formula & system & method & remark & result \\
\hline
the reaction MoO2Br2* + B* → MoO2Br* + BBr* on Mo(110) precovered with 23.2 B per nm² & 1.12 nm² cell & harmonic transition-state theory on RPBE//rev-vdW-DF2 & a ligand has nearly left the adsorbed molecule; may be too fast, as any rise to the separated fragments isn't counted & log10 of the forward rate constant in s⁻¹ (200 °C, per site at unit coverages) 2.4; log10 of the forward rate constant in s⁻¹ (300 °C, per site at unit coverages) 4.2; log10 of the forward rate constant in s⁻¹ (400 °C, per site at unit coverages) 5.4 \\
the reaction (CH3)3CNH2* → CH3C(CH2)(CH3)NH2* + H* on Ru(0001) precovered with 7.9 NH per nm² & 1.02 nm² cell & harmonic transition-state theory on rev-vdW-DF2 & this method missed its lab check on clean surfaces' barriers; the layer rearranges into a higher form than its reference, and a lower one may exist; may be too fast, as any rise to the separated fragments isn't counted & log10 of the forward rate constant in s⁻¹ (200 °C) 5.5; log10 of the forward rate constant in s⁻¹ (300 °C) 6.7; log10 of the forward rate constant in s⁻¹ (400 °C) 7.6 \\
elementary step cyclo[CCCH2CH2CCHCH2CH]* → cyclo[CCCH2CH2CCCH2CH]* + H* on the Ir(100) surface & - & harmonic transition-state theory on optB88-vdW//rev-vdW-DF2 & the same calculation in rev-vdW-DF2 missed its lab check on barriers & log10 of the forward rate constant in s⁻¹ (200 °C) 11.3; log10 of the forward rate constant in s⁻¹ (300 °C) 11.6; log10 of the forward rate constant in s⁻¹ (400 °C) 11.9; log10 of the backward rate constant in s⁻¹ (300 °C, per site at unit coverages) 6.3 \\
reaction CH3CH(CH3)OH* → CH3CH(CH2)OH* + H* on Rh(111) precovered with 1.3 hfac per nm² & 1.57 nm² cell, hfac: hexafluoroacetylacetonate & harmonic transition-state theory on RPBE//rev-vdW-DF2 & may be too fast, as any rise to the separated fragments isn't counted & log10 of the forward rate constant in s⁻¹ (200 °C) 5.8; log10 of the forward rate constant in s⁻¹ (300 °C) 7.0; log10 of the forward rate constant in s⁻¹ (400 °C) 7.9 \\